Calculated properties

formula & symmetry & theory & remark & formation energy [eV per atom] \\
\hline
TaW3CN3 & P3m1 & PET-OMat-S (machine-learned potential) & - & -0.4 \\
Cd1 Pb1 S1 Se1 & P3m1, #156 & DFT (PBEsol) & doubtful: it includes the strain energy of another functional's geometry & -0.4 \\